the gas-phase addition OsO4 + BH3 → OsH(O)3(BH2O) | r2SCAN-D4//ωB97X-D3(BJ) (remark: not checked against measurements; DFT didn't confirm the whole path) | transition-state enthalpy at 298 K (relative to the separated reactants, singlet path, step 2 of 2) -14.3 kJ/mol
gas-phase oxidative-addition pathway from Ru(CH₂CHCHCH₂)(CO)₂ + SiH₂Cl₂ to RuH(CH₂CHCHCH₂)(SiHCl₂)(CO)₂ | PW6B95-D3(BJ)//ωB97X-D3(BJ) (remark: the same calculation in ωB97M-V missed its lab check on activation energies; a far lower saddle may exist) | transition-state enthalpy at 298 K (relative to the separated reactants, singlet path, step 2 of 2) 21.8 kJ/mol
gas-phase reaction HN(CH3)2 + SiCl(OSiH3)3 → HCl + Si(OSiH3)3(N(CH3)2), second reactant: a molecular model of a chloride; surface modeled: silica | ωB97M-V//ωB97X-D3(BJ) (remark: not checked against measurements) | transition-state enthalpy at 298 K (relative to the separated reactants, singlet path, step 2 of 2) -12.2 kJ/mol
gas-phase ligand exchange Mo(CH2CHCH2)Cp(CO)2 + AlCl3 → Mo(CH2CHCH2)Cl(CO)2 + AlCpCl2 | PBE0-D3(BJ)//ωB97X-D3(BJ) (remark: not checked against measurements) | transition-state enthalpy at 298 K (relative to the separated reactants, singlet path, step 1 of 2) 24.8 kJ/mol
gas-phase ligand-exchange pathway from Ni(acac)2 + AlH₃ to NiH(acac) + AlH₂(acac), acac: acetylacetonate | ωB97M-V//ωB97X-D3(BJ) (remark: not checked against measurements; a ground state's spin is unsure) | transition-state enthalpy at 298 K (relative to the separated reactants, triplet path, step 2 of 2) -146.9 kJ/mol
the gas-phase oxidative addition Rh(EtCp) + SiH2Cl2 → Rh(SiH2Cl)(EtCp)Cl | r2SCAN-D4//ωB97X-D3(BJ) (remark: the same calculation in ωB97M-V missed its lab check on activation energies) | transition-state enthalpy at 298 K (relative to the separated reactants, singlet path, step 2 of 2) -162.3 kJ/mol
gas-phase ligand exchange between Pt(CH₂CHCH₂)₂ and SiH₂Cl₂ to form Pt(CH₂CHCH₂)Cl and SiH₂ClCH₂CHCH₂ | ωB97M-V//ωB97X-D3(BJ) (remark: not checked against measurements) | transition-state enthalpy at 298 K (relative to the separated reactants, singlet path, step 2 of 2) 80.5 kJ/mol
gas-phase ligand exchange Cu(iPr-amd) + BH3 → CuH + BH2N(C(CH3)(NCH(CH3)2))(CH(CH3)2), iPr-amd: N,N'-diisopropylacetamidinate | r2SCAN-D4//ωB97X-D3(BJ) (remark: not checked against measurements) | transition-state enthalpy at 298 K (relative to the separated reactants, singlet path, step 2 of 2) -257.3 kJ/mol
gas-phase ligand exchange between GeCl₄ and AlH₃ to form GeHCl₃ and AlH₂Cl | CCSD(T)//ωB97X-D3(BJ) (remark: not checked against measurements; part of the path wasn't followed, so the barrier may be higher; its basis overbinds saddles with such heavy atoms, so the barrier is probably too low) | transition-state enthalpy at 298 K (relative to the separated reactants, singlet path) -5.8 kJ/mol
the gas-phase oxidative addition IrCl3 + SiH4 → IrH(SiH3)Cl3 | r2SCAN-D4//ωB97X-D3(BJ) (remark: the same calculation in ωB97M-V missed its lab check on activation energies; spin-contaminated; a lower saddle may exist; strong spin-orbit coupling is left out) | transition-state enthalpy at 298 K (relative to the separated reactants, singlet path, step 2 of 2) -97.5 kJ/mol
gas-phase reaction RuCp2 + Si(NH2)4 → Ru(NH2)Cp + Si(NH2)3(cyclo[CHCHCHCHCH]), second reactant: a molecular model of an amino group; surface modeled: silicon nitride | PW6B95-D3(BJ)//ωB97X-D3(BJ) (remark: not checked against measurements; another of the model's groups binds in the highest saddle, which may lie too low) | transition-state enthalpy at 298 K (relative to the separated reactants, singlet path, step 1 of 2) 240.2 kJ/mol
gas-phase ligand exchange between VOCl₃ and BH₃ to form VH(O)Cl₂ and BH₂Cl | r2SCAN-D4//ωB97X-D3(BJ) (remark: not checked against measurements) | transition-state enthalpy at 298 K (relative to the separated reactants, singlet path, step 1 of 2) -21.8 kJ/mol
the gas-phase ligand exchange TiCl4 + Al(C2H5)3 → Ti(C2H5)Cl3 + Al(C2H5)2Cl | PBE0-D3(BJ)//ωB97X-D3(BJ) (remark: not checked against measurements) | transition-state enthalpy at 298 K (relative to the separated reactants, singlet path, step 1 of 2) -21.9 kJ/mol
gas-phase ligand exchange Rh(cod)Cp + AlH3 → RhH(cod) + AlH2Cp, cod: 1,5-cyclooctadiene | PW6B95-D3(BJ)//ωB97X-D3(BJ) (remark: not checked against measurements; one step's saddle wasn't found in DFT) | transition-state enthalpy at 298 K (relative to the separated reactants, singlet path, step 1 of 2) -0.3 kJ/mol
gas-phase formation of Rh(SiHCl₂)(PF₃)₂ and HCl from RhCl(PF₃)₂ and SiH₂Cl₂ by silylation | PW6B95-D3(BJ)//ωB97X-D3(BJ) (remark: not checked against measurements) | transition-state enthalpy at 298 K (relative to the separated reactants, singlet path, step 1 of 2) -82.5 kJ/mol
gas-phase ligand exchange between BCl₃ and AlH₃ to form BHCl₂ and AlH₂Cl | PW6B95-D3(BJ)//ωB97X-D3(BJ) (remark: not checked against measurements) | transition-state enthalpy at 298 K (relative to the separated reactants, singlet path, step 2 of 2) -101.9 kJ/mol